Relaxed structures from a DFT study of B on Ga's site at the As core of the Lomer edge dislocation in GaAs (F-43m)

They can include metastable forms and reference structures, such as a clean host or a free molecule. Learned potentials proposed many of the starting structures, and made any amorphous part.

The defect in the dipole's cell (As280BGa279, charge -1, net moment 1 μB), relaxed in r2SCAN:
560
Lattice="19.9079 -20.1493 -2.0116 19.9108 20.1493 1.9971 0 0 16.0337" pbc="T T T"
Ga 19.946 -18.001 -0.005
As 22.04 -16.564 -0.008
As 18.073 -16.503 -0.007
Ga 24.428 -12.284 -0.008
Ga 20.435 -12.246 -0.004
Ga 16.532 -12.147 -0.001
Ga 12.579 -12.042 0.039
As 26.508 -10.886 -0.01
As 18.52 -10.758 -0.003
As 22.451 -10.809 -0.007
As 10.615 -10.668 -0.005
As 14.594 -10.728 0.024
Ga 8.634 -6.675 -0.001
Ga 12.597 -6.674 -0.003
Ga 16.493 -6.572 -0.004
Ga 20.37 -6.475 -0.007
Ga 24.386 -6.462 -0.01
Ga 28.479 -6.38 -0.01
Ga 32.572 -6.38 -0.011
As 10.615 -5.361 -0.003
As 6.728 -5.225 -0.002
As 14.503 -5.225 -0.004
As 18.351 -5.044 -0.006
As 22.32 -5.026 -0.008
As 26.364 -4.97 -0.01
As 34.686 -4.97 -0.015
As 30.526 -4.858 -0.012
Ga 9.399 -1.238 -0.003
Ga 11.833 -1.238 -0.003
Ga 5.553 -0.822 0
Ga 15.679 -0.821 -0.005
Ga 1.541 -0.741 0.001
Ga 19.692 -0.741 -0.006
Ga 23.732 -0.693 -0.006
Ga 37.32 -0.693 -0.013
Ga 27.818 -0.582 0.007
Ga 33.234 -0.583 0.005
As 19.555 -19.404 1.997
Ga 18.25 -15.089 1.999
Ga 22.237 -15.139 1.996
As 20.301 -13.67 1.998
As 24.333 -13.739 1.995
As 16.409 -13.524 1.999
Ga 18.527 -9.362 1.998
Ga 22.458 -9.362 1.997
Ga 26.502 -9.395 1.994
Ga 30.525 -9.4 1.994
Ga 10.615 -9.331 2.002
Ga 14.617 -9.345 2
As 8.607 -8.016 2.002
As 12.623 -8.015 2
As 16.569 -7.943 1.999
As 20.468 -7.9 1.997
As 24.467 -7.925 1.995
As 28.509 -7.879 1.994
Ga 10.616 -4.029 2.002
Ga 6.845 -3.863 2.002
Ga 14.387 -3.863 2.001
Ga 18.159 -3.629 1.998
Ga 22.133 -3.594 1.996
Ga 26.229 -3.513 1.994
Ga 34.822 -3.513 1.99
Ga 30.526 -3.361 1.994
As 8.792 -2.511 2.001
As 12.44 -2.513 2.002
As 5.121 -2.215 2.004
As 16.111 -2.214 1.999
As 20.046 -2.15 1.998
As 24.06 -2.116 1.997
As 36.991 -2.115 1.99
As 28.222 -2.01 1.992
As 32.828 -2.01 1.99
Ga 8.183 1.911 2.003
Ga 13.05 1.911 2.001
Ga 4.052 2.101 2.006
Ga 17.181 2.101 1.999
Ga 21.195 2.148 2
Ga 25.122 2.21 1.998
Ga 35.93 2.211 1.994
Ga 28.818 2.739 2.05
Ga 32.232 2.74 2.046
As 10.616 3.107 2.002
As 6.239 3.469 2.003
As 14.993 3.468 2
As 19.101 3.585 1.999
As 23.068 3.645 1.996
As 26.767 3.936 2
As 34.284 3.936 1.997
Ga 8.6 7.72 2.002
Ga 12.634 7.72 2.001
Ga 16.714 7.865 2.001
Ga 20.707 7.903 2
Ga 24.609 8.002 2.002
Ga 28.563 8.107 2.038
As 10.617 9.243 2.001
As 14.634 9.263 2.001
As 18.691 9.34 1.999
As 22.621 9.392 2
As 26.548 9.421 2.024
Ga 24.65 13.577 1.997
Ga 16.757 13.687 1.999
Ga 20.773 13.674 1.998
As 18.823 15.124 1.999
As 22.791 15.105 1.997
As 30.524 4.397 2.226
Ga 19.947 -18.001 4.001
As 22.04 -16.564 4.001
As 18.073 -16.504 4.004
Ga 24.428 -12.284 3.999
Ga 20.435 -12.246 4
Ga 16.532 -12.147 3.998
Ga 12.579 -12.042 3.96
As 26.508 -10.887 3.998
As 18.52 -10.758 4
As 22.45 -10.81 4
As 10.615 -10.669 4.008
As 14.593 -10.727 3.976
Ga 8.634 -6.675 4.006
Ga 12.597 -6.674 4.004
Ga 16.493 -6.572 4.003
Ga 20.369 -6.475 4.001
Ga 24.386 -6.463 4
Ga 28.478 -6.381 3.999
Ga 32.573 -6.381 3.998
As 10.615 -5.362 4.006
As 6.728 -5.225 4.006
As 14.503 -5.225 4.004
As 18.351 -5.044 4.003
As 22.32 -5.026 4.001
As 26.364 -4.97 4
As 34.687 -4.97 3.996
As 30.525 -4.861 3.998
Ga 9.399 -1.238 4.006
Ga 11.833 -1.238 4.006
Ga 5.553 -0.822 4.008
Ga 15.679 -0.822 4.004
Ga 1.541 -0.743 4.009
Ga 19.691 -0.743 4.002
Ga 23.731 -0.697 4.002
Ga 37.321 -0.696 3.995
Ga 27.8 -0.629 3.999
Ga 33.251 -0.628 3.997
As 7.75 0.529 4.007
As 13.481 0.529 4.005
As 3.678 0.696 4.009
As 17.554 0.696 4.002
As 21.586 0.744 4.003
As 25.617 0.827 4
As 35.435 0.828 3.996
As 29.281 1.326 4
As 31.769 1.326 3.997
Ga 10.617 4.634 4.006
Ga 6.396 4.912 4.007
Ga 14.838 4.912 4.004
Ga 18.905 5.01 4.004
Ga 22.892 5.06 4.002
Ga 26.771 5.313 4
Ga 34.281 5.313 3.997
B 30.526 5.539 3.998
As 8.579 6.214 4.006
As 12.655 6.214 4.005
As 16.808 6.41 4.004
As 20.841 6.479 4.002
As 24.732 6.626 4.001
As 28.769 6.679 3.998
As 32.283 6.679 3.997
Ga 14.641 10.754 4.005
Ga 18.685 10.787 4.003
Ga 22.615 10.788 4.001
Ga 26.525 10.804 4
As 16.675 12.224 4.003
As 20.673 12.249 4.002
As 24.573 12.206 4
As 12.634 12.27 4.005
Ga 22.983 16.52 4.002
Ga 19.01 16.556 4.003
As 21.096 18 4.002
As 30.525 4.396 5.771
Ga 28.817 2.74 5.95
Ga 32.233 2.739 5.948
As 19.556 -19.403 6.006
Ga 18.297 -15.089 6.007
Ga 22.257 -15.14 6.005
As 20.332 -13.666 6.006
As 24.345 -13.737 6.004
As 16.475 -13.519 6.006
Ga 14.602 -9.369 5.985
Ga 18.525 -9.363 6.004
Ga 22.457 -9.362 6.004
Ga 26.502 -9.396 6.003
Ga 30.525 -9.4 6.002
Ga 10.616 -9.331 6.012
As 8.607 -8.02 6.008
As 12.623 -8.019 6.007
As 16.556 -7.958 5.997
As 20.466 -7.902 6.004
As 24.466 -7.925 6.004
As 28.509 -7.879 6.003
Ga 10.616 -4.03 6.011
Ga 6.845 -3.864 6.011
Ga 14.387 -3.864 6.009
Ga 18.16 -3.629 6.007
Ga 22.133 -3.594 6.005
Ga 26.229 -3.513 6.007
Ga 34.823 -3.513 6.003
Ga 30.526 -3.362 6.003
As 8.792 -2.513 6.01
As 12.44 -2.514 6.011
As 5.121 -2.215 6.012
As 16.111 -2.215 6.008
As 20.046 -2.15 6.006
As 24.059 -2.116 6.007
As 36.991 -2.116 6
As 28.222 -2.01 6.007
As 32.828 -2.01 6.005
Ga 8.183 1.911 6.011
Ga 13.05 1.911 6.009
Ga 4.053 2.101 6.013
Ga 17.181 2.101 6.006
Ga 21.195 2.148 6.006
Ga 25.122 2.21 6.003
Ga 35.93 2.211 5.999
As 10.616 3.107 6.01
As 6.24 3.469 6.012
As 14.993 3.468 6.009
As 19.101 3.585 6.008
As 23.068 3.645 6.007
As 26.767 3.936 6
As 34.284 3.935 5.997
Ga 8.6 7.72 6.01
Ga 12.635 7.72 6.009
Ga 16.714 7.865 6.008
Ga 20.707 7.903 6.004
Ga 24.609 8.003 6
Ga 28.562 8.107 5.959
As 10.617 9.242 6.01
As 14.634 9.262 6.009
As 18.692 9.339 6.006
As 22.622 9.392 6.003
As 26.548 9.422 5.976
Ga 24.65 13.577 6.004
Ga 16.757 13.687 6.008
Ga 20.773 13.674 6.006
As 18.823 15.123 6.007
As 22.791 15.105 6.006
Ga 30.526 5.566 7.906
Ga 19.951 -18.002 8.01
As 22.046 -16.564 8.009
As 18.082 -16.501 8.011
Ga 24.434 -12.283 8.008
Ga 20.445 -12.243 8.01
Ga 16.545 -12.144 8.01
Ga 12.623 -11.991 8.011
As 26.511 -10.885 8.008
As 18.531 -10.754 8.01
As 22.457 -10.806 8.01
As 10.615 -10.677 8.014
As 14.63 -10.689 8.009
Ga 8.632 -6.68 8.014
Ga 12.599 -6.679 8.012
Ga 16.488 -6.582 8.004
Ga 20.369 -6.477 8.009
Ga 24.386 -6.463 8.009
Ga 28.479 -6.38 8.008
Ga 32.572 -6.38 8.007
As 10.615 -5.368 8.013
As 6.728 -5.227 8.014
As 14.503 -5.228 8.012
As 18.347 -5.05 8.007
As 22.319 -5.027 8.009
As 26.364 -4.97 8.011
As 34.687 -4.97 8.006
As 30.526 -4.858 8.008
Ga 9.399 -1.239 8.015
Ga 11.834 -1.24 8.015
Ga 5.553 -0.822 8.016
Ga 15.679 -0.822 8.012
Ga 1.542 -0.743 8.018
Ga 19.691 -0.743 8.011
Ga 23.732 -0.694 8.01
Ga 37.32 -0.693 8.002
Ga 27.818 -0.582 7.991
Ga 33.234 -0.582 7.99
As 7.751 0.529 8.016
As 13.481 0.529 8.013
As 3.678 0.696 8.017
As 17.554 0.696 8.01
As 21.585 0.745 8.011
As 25.614 0.835 8.008
As 35.438 0.836 8.004
As 29.284 1.403 7.969
As 31.767 1.401 7.967
Ga 10.617 4.634 8.014
Ga 6.403 4.912 8.016
Ga 14.83 4.912 8.013
Ga 18.884 5.009 8.012
Ga 22.845 5.06 8.01
Ga 26.681 5.305 8.006
Ga 34.371 5.304 8.002
As 8.582 6.214 8.015
As 12.651 6.214 8.014
As 16.796 6.412 8.013
As 20.81 6.483 8.01
As 24.666 6.631 8.008
As 28.522 6.83 7.999
As 32.531 6.83 7.998
Ga 14.641 10.753 8.013
Ga 18.686 10.786 8.01
Ga 22.617 10.786 8.007
Ga 26.54 10.78 7.986
As 16.676 12.224 8.012
As 20.675 12.248 8.009
As 24.586 12.191 7.998
As 12.634 12.27 8.014
Ga 22.983 16.52 8.01
Ga 19.01 16.556 8.012
As 21.096 18 8.011
As 19.558 -19.404 10.013
Ga 18.301 -15.088 10.015
Ga 22.26 -15.14 10.013
As 20.335 -13.665 10.015
As 24.347 -13.737 10.012
As 16.48 -13.517 10.016
Ga 18.531 -9.362 10.015
Ga 22.461 -9.36 10.015
Ga 26.504 -9.394 10.012
Ga 30.525 -9.398 10.012
Ga 10.616 -9.336 10.018
Ga 14.622 -9.343 10.017
As 8.607 -8.021 10.019
As 12.623 -8.02 10.017
As 16.573 -7.941 10.017
As 20.471 -7.9 10.015
As 24.47 -7.922 10.015
As 28.51 -7.876 10.013
Ga 10.616 -4.035 10.018
Ga 6.844 -3.866 10.019
Ga 14.389 -3.866 10.017
Ga 18.156 -3.637 10.015
Ga 22.133 -3.593 10.013
Ga 26.236 -3.499 10.008
Ga 34.816 -3.499 10.004
Ga 30.526 -3.348 10.008
As 8.792 -2.517 10.018
As 12.44 -2.518 10.018
As 5.12 -2.216 10.02
As 16.111 -2.216 10.016
As 20.043 -2.154 10.014
As 24.06 -2.113 10.014
As 36.991 -2.113 10.007
As 28.229 -1.985 10.001
As 32.823 -1.986 9.999
Ga 8.184 1.911 10.02
Ga 13.049 1.911 10.017
Ga 4.056 2.1 10.021
Ga 17.178 2.1 10.015
Ga 21.19 2.147 10.015
Ga 25.117 2.216 10.014
Ga 35.935 2.216 10.009
Ga 28.796 2.696 10.005
Ga 32.255 2.696 10.002
As 10.616 3.107 10.018
As 6.242 3.469 10.02
As 14.991 3.468 10.017
As 19.096 3.585 10.016
As 23.059 3.648 10.014
As 26.766 3.937 10.012
As 34.285 3.936 10.009
As 30.525 4.298 9.965
Ga 8.601 7.72 10.019
Ga 12.633 7.72 10.018
Ga 16.709 7.866 10.017
Ga 20.697 7.906 10.014
Ga 24.596 8.006 10.012
Ga 28.519 8.158 10.009
As 10.617 9.244 10.019
As 14.631 9.264 10.018
As 18.684 9.342 10.016
As 22.611 9.396 10.013
As 26.511 9.46 10.009
Ga 24.654 13.568 10.004
Ga 16.757 13.687 10.017
Ga 20.773 13.672 10.014
As 18.823 15.123 10.016
As 22.795 15.099 10.01
Ga 19.951 -18.002 12.018
As 22.045 -16.564 12.017
As 18.082 -16.501 12.019
Ga 24.434 -12.283 12.017
Ga 20.445 -12.244 12.02
Ga 16.545 -12.144 12.021
Ga 12.623 -11.991 12.024
As 26.511 -10.886 12.016
As 18.531 -10.754 12.02
As 22.457 -10.807 12.018
As 10.615 -10.677 12.023
As 14.63 -10.689 12.025
Ga 8.632 -6.679 12.024
Ga 12.6 -6.679 12.022
Ga 16.489 -6.581 12.029
Ga 20.37 -6.476 12.02
Ga 24.39 -6.455 12.017
Ga 28.48 -6.373 12.016
Ga 32.571 -6.373 12.015
As 10.615 -5.367 12.024
As 6.728 -5.227 12.024
As 14.504 -5.227 12.022
As 18.348 -5.05 12.024
As 22.32 -5.025 12.018
As 26.37 -4.957 12.018
As 34.681 -4.957 12.013
As 30.525 -4.848 12.015
Ga 9.399 -1.239 12.021
Ga 11.833 -1.24 12.021
Ga 5.553 -0.823 12.024
Ga 15.678 -0.823 12.02
Ga 1.543 -0.744 12.025
Ga 19.69 -0.744 12.018
Ga 23.731 -0.693 12.019
Ga 37.321 -0.692 12.011
Ga 27.811 -0.605 12.016
Ga 33.24 -0.605 12.014
As 7.751 0.528 12.023
As 13.481 0.528 12.02
As 3.679 0.696 12.025
As 17.553 0.696 12.019
As 21.583 0.745 12.019
As 25.615 0.834 12.017
As 35.438 0.835 12.013
As 29.282 1.363 12.017
As 31.768 1.362 12.014
Ga 10.617 4.634 12.023
Ga 6.405 4.912 12.024
Ga 14.829 4.912 12.021
Ga 18.882 5.009 12.02
Ga 22.84 5.061 12.018
Ga 26.674 5.305 12.017
Ga 34.377 5.305 12.013
Ga 30.526 5.565 12.015
As 8.583 6.214 12.023
As 12.65 6.214 12.022
As 16.794 6.412 12.021
As 20.806 6.484 12.019
As 24.661 6.632 12.018
As 28.519 6.828 12.016
As 32.533 6.829 12.014
Ga 14.639 10.755 12.023
Ga 18.681 10.789 12.021
Ga 22.611 10.788 12.019
Ga 26.52 10.806 12.017
As 16.672 12.227 12.023
As 20.671 12.25 12.02
As 24.569 12.208 12.017
As 12.633 12.273 12.024
Ga 22.986 16.512 12.018
Ga 19.01 16.556 12.02
As 21.099 17.995 12.018
As 19.555 -19.402 14.023
Ga 18.297 -15.09 14.023
Ga 22.257 -15.14 14.021
As 20.332 -13.666 14.024
As 24.345 -13.738 14.021
As 16.475 -13.519 14.025
Ga 14.602 -9.37 14.048
Ga 18.525 -9.363 14.026
Ga 22.457 -9.361 14.022
Ga 26.503 -9.394 14.02
Ga 30.525 -9.399 14.019
Ga 10.615 -9.331 14.024
As 8.607 -8.02 14.03
As 12.623 -8.019 14.028
As 16.556 -7.958 14.036
As 20.466 -7.901 14.024
As 24.468 -7.923 14.02
As 28.509 -7.877 14.018
Ga 10.616 -4.03 14.026
Ga 6.845 -3.864 14.028
Ga 14.387 -3.864 14.026
Ga 18.16 -3.628 14.024
Ga 22.134 -3.592 14.022
Ga 26.236 -3.499 14.026
Ga 34.815 -3.499 14.022
Ga 30.526 -3.348 14.023
As 8.792 -2.512 14.026
As 12.44 -2.514 14.026
As 5.12 -2.215 14.029
As 16.111 -2.214 14.025
As 20.047 -2.149 14.023
As 24.061 -2.112 14.024
As 36.99 -2.112 14.017
As 28.229 -1.985 14.031
As 32.822 -1.986 14.029
Ga 8.184 1.91 14.027
Ga 13.048 1.91 14.025
Ga 4.056 2.1 14.03
Ga 17.178 2.1 14.023
Ga 21.19 2.146 14.023
Ga 25.117 2.215 14.021
Ga 35.935 2.216 14.017
Ga 28.796 2.696 14.029
Ga 32.255 2.695 14.025
As 10.616 3.107 14.027
As 6.242 3.468 14.028
As 14.991 3.468 14.025
As 19.096 3.585 14.024
As 23.059 3.648 14.022
As 26.766 3.937 14.022
As 34.285 3.936 14.018
Ga 8.601 7.72 14.027
Ga 12.633 7.72 14.027
Ga 16.709 7.865 14.026
Ga 20.697 7.906 14.024
Ga 24.597 8.006 14.023
Ga 28.518 8.158 14.022
As 10.617 9.243 14.027
As 14.631 9.263 14.027
As 18.685 9.342 14.024
As 22.611 9.396 14.023
As 26.511 9.46 14.025
Ga 24.654 13.569 14.03
Ga 16.753 13.694 14.026
Ga 20.772 13.674 14.025
As 18.822 15.125 14.025
As 22.794 15.1 14.027
As 30.526 4.297 14.066
As 7.75 0.53 16.032
As 13.481 0.53 16.029
As 3.678 0.697 16.035
As 17.554 0.697 16.028
As 21.586 0.747 16.029
As 25.615 0.835 16.026
As 35.438 0.836 16.022
Ga 10.617 4.634 16.031
Ga 6.403 4.912 16.032
Ga 14.83 4.911 16.029
Ga 18.885 5.009 16.029
Ga 22.845 5.059 16.026
Ga 26.68 5.304 16.028
Ga 34.372 5.303 16.025
As 8.582 6.214 16.032
As 12.651 6.214 16.03
As 16.796 6.411 16.03
As 20.81 6.483 16.028
As 24.665 6.63 16.028
As 28.521 6.83 16.032
As 32.531 6.83 16.03
Ga 14.64 10.755 16.03
Ga 18.685 10.788 16.029
Ga 22.617 10.787 16.03
Ga 26.54 10.78 16.048
As 16.675 12.226 16.028
As 20.675 12.248 16.029
As 24.586 12.192 16.036
As 12.633 12.272 16.029
Ga 22.982 16.521 16.027
Ga 19.009 16.558 16.029
As 21.095 18.001 16.028
As 29.285 1.402 16.064
As 31.767 1.402 16.061
Ga 30.526 5.566 16.125
